amorphous indium zinc oxide (In:Zn = 1:5 in atomic ratio) with interstitial hydrogen, defect charge 0, three Zn–H bonds of 1.71, 1.82 and 2.12 Å, nearest O at 2.51 Å from H by r²SCAN (remark: a learned potential made the glass) → Bader charge of H -0.29 e
Sc,Ta-codoped polar orthorhombic ZrO₂ (Pca2₁) with 12.5% Sc and 12.5% Ta on the cation sites, fully relaxed, single Zr₂₄Sc₄Ta₄O₆₄ SQS by r2SCAN+rVV10 (remark: not checked against measurements) → Hill bulk modulus 202 GPa, Hill shear modulus 108 GPa
CaHfO₃ with the perovskite structure, monodomain P21/c phase under (111) epitaxial strain of -2%, referred to pseudocubic axes a ≤ b ≤ c, fixed-strain response at 0 K by LDA (remark: not checked against measurements) → mean static permittivity 26.3, static permittivity normal to the film 29.4, static permittivity along a 32.9, static permittivity along b 23.0, static permittivity along c 23.0
gas-phase electron-impact dissociative ionization NiCl₂(AsH₃) + e⁻ → AsH₃⁺ + NiCl₂ + 2e⁻ by PBE0-D3(BJ)//ωB97X-D3(BJ) (remark: not checked against measurements) → thermochemical threshold energy at 0 K 10.38 eV
a-InGaZnO₄ (low density, 5.53 g/cc), O atom (bonded to 1 In, 1 Ga and 1 Zn; 3.36 Å from the defect) at interstitial H (charge -1; as a hydroxyl; nearest metals Zn at 2.6 Å, In at 2.8 Å, Ga at 2.9 Å, Ga at 2.9 Å and In at 3.1 Å) by r²SCAN (remark: not checked against measurements; a learned potential made the glass; it may ionize in a larger cell; metals trap two of the electrons, and in HSE06 such forms are almost never as stable as charge +1; without the cell's charged background, about 0.2 eV higher per unit of positive charge; with the core hole its sign may differ) → initial-state O 1s binding-energy shift (relative to its element's mean in the defect-free film) -0.07 eV, initial-state O 1s binding-energy shift (relative to the same atom without the defect) 0.01 eV
decomposition of surface-bound CH to atomic C and H on the silicon-terminated (110) facet of Mo₃Si by rev-vdW-DF2 (remark: not checked against measurements) → reaction energy (each species adsorbed separately) 1.02 eV
clean Ru(0001), ordered monolayer of the carboxylic acid C13H26O2 (R-COOH → RCOO* + ½ H2, R = dodecyl), surface density 5.29 molecules per nm², 1 in each cell by r2SCAN+rVV10 on rev-vdW-DF2 geometries (remark: this kind of calculation missed its lab check; such changes were mostly too negative) → change in work function on coating -1.91 eV
gas-phase dissociative ionization e⁻ + c-C3F6O → C3F5O⁺ (SMILES FC(F)(F)[C]1OC1(F)F) (rearranged) + F + 2 e⁻, parent molecule: hexafluoropropylene oxide by PBE0-D3(BJ)//ωB97X-D3(BJ) → thermochemical threshold energy at 0 K 13.48 eV